Simulation summary

| Formula | Space group | System | Theory | Remark | Result |
|---|---|---|---|---|---|
| cleavage of the Ga–O bond by H₃PO₄ in water for the GaF₂(H₂O)-OGa(OH)₂(H₂O) cluster model of Ga₂O₃ | - | plus 3 explicit H2O, etchant conc. 1 M, route beginning with attachment of the incoming group to the metal | PBE0-D3(BJ)/SMD//B3LYP-D4 | this method missed its lab check; the change with temperature is unreliable; the metal has fewer neighbors than in many solids, so may react far more easily than its film; the metal may hold too few waters; ωB97M-V's barriers on metals are below measured ones; forms with a further bridge, which can be much lower, were left out | log10 of the pseudo-first-order Eyring rate constant per bond in s⁻¹ at 80 °C and 1 mol/L etchant 7.9; log10 of the pseudo-first-order Eyring rate constant per bond in s⁻¹ at 160 °C and 1 mol/L etchant 8.7 |
| BN | F-43m | Mg on B's site, in its lowest form at each charge | HSE06 | not checked against measurements | change in defect formation energy at -1.5% volumetric strain under hydrostatic deformation, charge state 0 379 meV; change in defect formation energy at +1.5% volumetric strain under hydrostatic deformation, charge state 0 -372 meV; change in defect formation energy at -2% biaxial strain in the (001) plane, most favorable orientation, charge state 0 744 meV; change in defect formation energy at +2% biaxial strain in the (001) plane, most favorable orientation, charge state 0 -810 meV; change in defect formation energy at -1% strain under uniaxial stress along [110] for charge state 0, most favorable orientation 170 meV; change in defect formation energy at +1% strain under uniaxial stress along [110] for charge state 0, most favorable orientation -217 meV |
| thermal-mode ALD Ni on Ni(111) (precursor: NiCl₂, co-reactant: (CH₃)₂NNH₂) | - | doses: 10 Pa for 2 s then 100 Pa for 10 s, with 5 s purges | a mean-field microkinetic model on rev-vdW-DF2 (worse than guessing on published processes) | this model missed its lab check; growth may be false or begin too cold, as the functionals may put it too far downhill; no growth of Ni | net Ni growth per cycle at 300 °C 0.070 atoms/nm² |
| (3OH + H₂O)/AlN(0001) with one adsorbate on each top-layer Al | - | N atom (in C8H26HfN4; bonded to H, 2 C and Hf; donating an H bond to O; one of 2 alike) of reacted Hf(NMe2)4 (turned into C8H26HfN4 (with H2 from the slab, on O)), θ = 1.00 nm⁻² | HSE06 ΔSCF on r2SCAN+rVV10 geometries | not checked against measurements; the slab has an unscreened polarization field; the surface is metastable, as it has a lower form; other products may be lower | N 1s ΔBE (ref.: N bound to 2 C and 1 Hf in gaseous Hf[N(CH3)2]4) 2.33 eV |
| the reaction Ta(CH3)3Cl2* → Ta(CH3)3Cl* + Cl* on Si-terminated TaSi2(10-12) precovered with 13.8 H per nm² | - | 1.53 nm² cell | RPBE//rev-vdW-DF2 | the surface itself rearranges | transition-state energy relative to the gas-phase reactant 1.63 eV |
| trigonal divanadium nitride | P3̄1m | Y diffusion via vacancies, replacing vanadium, with a vanadium-site vacancy as its partner | optB86b-vdW on r2SCAN geometries | not checked against measurements | binding energy of the solute–vacancy pair (positive values mean binding) 1.21 eV |
| CO₂(ads) → CO(ads) + O(ads) on Ru(101̄5) with a preadsorbed CO density of 8.9 nm⁻² | - | slab cell with a surface area of 1.35 nm² | RPBE//rev-vdW-DF2 | the layer rearranges into a higher form than its reference, and a lower one may exist; the search may have missed a lower arrangement of the layer; any barrier to entering the layer is left out | transition-state energy relative to the gas-phase reactant 1.72 eV |
| NiSi2 | - | open step along [11-2] on the (111) surface, fluorite structure, unreconstructed, one layer high | PBEsol | the same calculation in r2SCAN+rVV10 missed its lab check; not converged with the slab's thickness or the k-mesh | ratio of this step's formation energy per length to that of the close-packed B-type step with a triangular microfacet 1.70 |
| CH₃CHOH(a) → CH₃COH(a) + H(a) on the Pt(111) facet | - | - | r2SCAN+rVV10//rev-vdW-DF2 | not checked against measurements | reaction energy at infinite separation of the adsorbed species -0.54 eV |
| GaF3(01-12) at its fivefold site | - | reaction Ga(CF3COO)* + 2 F* → Ga vacancy + GaF2(CF3COO)(g) at a top Ga atom (originally bonded to 5 F), 2.01 nm² cell | RPBE//r2SCAN+rVV10 | not checked against measurements | energy change on desorption of the etch product 2.43 eV |
| one N atom replacing one O atom in amorphous In-Ga-Zn oxide (In:Ga:Zn atomic ratio 4:1:1) | - | at an O site with original In–O bond lengths of 2.04, 2.09 and 2.12 Å | DD-PBE0 | a learned potential made the glass; not checked against measurements, and a related check on crystals missed; a single hole may be bound too weakly; one site in one model | (+/0) charge transition level below the CBM 0.58 eV; (+/0) charge transition level above the VBM 2.45 eV |
| HCOOH* → CHOH* + O* on Rh(211) at a MeCp precoverage of 1.7 nm⁻² | - | slab cell with a surface area of 1.78 nm² | RPBE//rev-vdW-DF2 | the layer has a lower arrangement that the search missed; the clean surface's cell may differ in width | ΔETS relative to the clean surface (gas-phase reference for both) 0.00 eV |
| a-HfO₂/ML-WSe₂ | - | W atom (bonded to 1 F at 2.22 Å and 5 Se at 2.49 to 2.53 Å; bonded to the added F; 3.1 Å into the monolayer WSe2 from the other interface) at a Se vacancy with added 2 F (charge 0; 1.3 Å into the monolayer WSe2 from the interface) in a stack | r2SCAN ΔSCF on HSE06+D3(BJ) geometries | atoms' shifts narrowly missed their lab check; one small model of the interface | W 4f core-level shift vs. the average line in pristine monolayer WSe₂ 0.57 eV |
| NH₂/NH-terminated β-Si₃N₄(101̄0) (4.5 NH₂ nm⁻², 4.5 NH nm⁻²) | - | band of the symmetric N-H stretch of NH2 bonded to Si (2 modes per cell) at the reacting site after the step N-H* + HfCl4 → N-HfCl3* + HCl, 1.3 nm² per periodic cell | PBEsol | not checked against measurements; the product may have lower forms; rough, from few k-points | integrated IR absorption intensity per cell, summed over both in-plane polarisations 74 km/mol |
| gaseous TaCl4(Me-amd) | - | name: tetrachloro(N,N'-dimethylacetamidinato)tantalum | binary-encounter-Bethe (BEB) theory on G0W0 levels//ωB97X-D3(BJ) | not checked against measurements | electron-impact ionization rate constant (Maxwellian EEDF, Te = 2 eV) 8.1e-16 m³/s; electron-impact ionization rate constant (Maxwellian EEDF, Te = 3 eV) 6.9e-15 m³/s; electron-impact ionization rate constant (Maxwellian EEDF, Te = 5 eV) 4.6e-14 m³/s; electron-impact ionization rate constant (Maxwellian EEDF, Te = 10 eV) 2.4e-13 m³/s |
| zinc-blende Si₀.₅Ge₀.₅ | F4̄3m | complex of an interstitial F atom and an interstitial O atom, an ordered alloy, charge +1, Cs symmetry, local vibrational mode: the 2nd highest of 5, mainly a stretch of Si-F | RPBE at r2SCAN's lattice | - | harmonic vibrational frequency (64-site supercell, single k-point) 645 1/cm |
| amorphous 1:3:6 indium-gallium-zinc oxide | - | O atom (bonded to 1 Ga and 3 Zn at 1.91 to 2.10 Å), no defects, quench #6 | r2SCAN with semicore states | such values missed their lab check; a learned potential made the glass; the sign means little, as η is near 1 | ¹⁷O C_Q -2.44 MHz |
| excess Rh atom in non-crystalline ZrO₂ | - | charge q = -1, EF − E_VBM = Eg/2, mean of the per-cell minimum-energy sites | r2SCAN+rVV10 on r2SCAN geometries | not checked against measurements; a learned potential made the glass | solution energy relative to bulk Rh 2.97 eV; solution energy (atomic Rh reference) -2.81 eV |
| RhCl(CO)₂ adsorbate on RhSi(011) in the MnP structure type (axis setting b < a < c), Si-terminated and precovered with 7.6 I atoms per nm² | - | slab cell with a surface area of 1.58 nm² | rev-vdW-DF2 | - | net Bader charge of the adsorbate -0.18 e; work-function difference between the surface with and without the adsorbate 0.28 eV; highest harmonic vibrational frequency of the adsorbate 2059 1/cm |
| amorphous In-Ga oxide (In:Ga = 2:1) | - | In atom (neighbours O at 2.08, 2.16, 2.20 and 2.29 Å; H at 1.73 Å; nearest metal In at 3.26 Å; 1.73 Å from the defect) at two interstitial H from a split H2 (charge 0; as one H on metal and a hydroxyl; the metals nearest to either H are In at 1.7 Å, Ga at 2.5 Å, In at 2.7 Å, In at 2.8 Å and In at 3.0 Å) | r2SCAN ΔSCF | not checked against measurements; a learned potential made the glass | ΔEB(In 3d) with respect to the pristine-film In average -0.10 eV |
| ZB indium(III) phosphide | - | complex of P on the In site and P on the In site, charge -2, atom: In with 4 P at 2.51 to 2.60 Å, 4.1 Å from the defect | PBEsol ΔSCF on r2SCAN geometries | such values missed their lab check, which had only other elements; one k-point can split like atoms by about 0.3 eV | In 3d core-level shift (CLS) referenced to the ideal bulk crystal -0.58 eV |
| amorphous HfO2 with 6.7 OH per nm² | - | surface Hf atom (bonded to 6 O, and to N of the adsorbate; 3.2 Å below the adsorbate-free surface's top heavy atom) beside intact adsorbed HNEt2, coverage 0.84 per nm² | r2SCAN ΔSCF on r2SCAN+rVV10 geometries | its lab check passed, but had no case like this; one small patch, and a learned potential made the glass; its calibration, in a metal, may not carry over; less sure for a transition metal in a compound | Hf 4f7/2 core-level binding energy (CLBE, from the surface's pre-adsorption vacuum level, aligned to one measured peak) 20.74 eV |
| tetragonal Al₃Ru₂ | I4/mmm | substitutional Ca impurity at the Ru site | RPBE on r2SCAN geometries | not checked against measurements | Ca impurity formation energy, referenced to bulk Ca and bulk Ru 3.51 eV |
| B1 magnesia | - | complex of a substitutional Li impurity at the Mg site and a substitutional N impurity at the O site, charge +3, spin 1/2, about Cs symmetry, nucleus: O with 6 Mg at 2.09 to 2.15 Å, 2.56 Å from the atom with the most spin | DD-PBE0 on HSE06 geometries | - | isotropic hyperfine parameter a for ¹⁷O -1.80 MHz; ¹⁷O dipolar hyperfine coupling T (A∥ = a_iso + 2T) -4.26 MHz; CQ(¹⁷O) 0.90 MHz; integrated spin magnetization in the atom's Voronoi volume 0.022 electrons |
| clean Au(111) | - | ordered monolayer of the sulfonic acid C10H5F17O3S (R-SO3H → RSO3* + ½ H2, R = 1H,1H,2H,2H-perfluorodecyl), 3.43 molecules/nm², 1 per cell | rev-vdW-DF2 | this kind of calculation missed its lab check; such tilts were far too large; without the herringbone reconstruction | polar angle of the tail axis measured from the substrate normal 35 deg |
| RhAl (CsCl prototype), Σ3 (111)[11̄0] symmetric tilt grain boundary, Ta on Rh site | - | solute coverage of one atom per 0.61 nm² | PBEsol | not checked against measurements; the fracture surfaces are metastable | free-surface minus interface segregation energy per solute atom (Rice-Wang, negative = embrittling), with the solute at its as-cleaved surface site 0.58 eV |
| orthorhombic titanium monosilicide | Pnma | substitutional Sn impurity at the Si site, rich limits from the elemental reference phases or the onset of spontaneous vacancy formation, neglecting secondary compound phases | PBEsol on r2SCAN geometries | not checked against measurements | Sn impurity formation energy in the Ti-rich limit, referenced to bulk Sn 0.29 eV; Sn impurity formation energy in the Si-rich limit, referenced to bulk Sn 2.00 eV |
| tetragonal dihafnium silicide | I4/mcm | complex of an interstitial N atom and a Hf vacancy | r2SCAN | not checked against measurements | ΔEf relative to the most stable N site (Hf-rich limit set by E_f = 0 for a native defect) 5.22 eV; ΔEf relative to the most stable N site (Si-rich limit set by E_f = 0 for a native defect) 2.64 eV; formation energy relative to the most stable N site, at the midpoint of the chemical potential range 3.75 eV |
| model 2 of the amorphous SiO₂/amorphous InGaZnO₄ heterostructure | - | O vacancy with added 2 F (charge 0; 5.3 Å into the amorphous SiO2 from the interface; nearest its centre are O at 1.4 Å, Si at 1.9 Å and O at 2.0 Å) in a stack | PBEsol on HSE06 geometries | atoms' shifts narrowly missed their lab check; one small model of the interface | initial-state Si 2p binding energy shift due to the defect, for a single atom 2.7 Å from the defect centre -0.03 eV; initial-state O 1s binding energy shift due to the defect, for a single atom 3.1 Å from the defect centre -0.08 eV; initial-state O 1s binding energy shift due to the defect, for a single atom 3.4 Å from the defect centre -0.17 eV; initial-state Si 2p binding energy shift due to the defect, for a single atom 3.8 Å from the defect centre 0.24 eV; initial-state O 1s binding energy shift due to the defect, for a single atom 3.8 Å from the defect centre 0.01 eV; initial-state O 1s binding energy shift due to the defect, for a single atom 3.9 Å from the defect centre 0.07 eV |
| the gas-phase oxidative addition RuCl4 + H2O → RuH(OH)Cl4 | - | - | r2SCAN-D4//ωB97X-D3(BJ) | the same calculation in ωB97M-V missed its lab check on activation energies; the saddle lies below the product; a ground state's spin is unsure; spin-contaminated | TS enthalpy relative to isolated reactants (triplet surface, T = 298 K) 170.5 kJ/mol |
| monoclinic zirconium oxide | P2₁/c | substitutional As impurity at the O site, O site in a shell of 3 Zr, mean radius 2.09 Å, charge states +2 and +1 with net moments of 1 μB and 0 μB respectively | r2SCAN | it has rearranged away from the named sites; one charge is never the lowest (negative U); the host also self-traps holes; such values missed their lab check | spectral width of the emission at T = 0 K (h⁺ capture, initial q = +1) 0.42 eV |
| N₂H₄ on fluorinated cubic bixbyite In₂O₃(111) with F_br at 3.4 nm⁻² | - | adsorbed without dissociation, 0.56/nm² | HSE06-D3//r2SCAN+rVV10 | not checked against measurements | electronic adsorption energy ΔE_ads, exothermic negative -1.62 eV |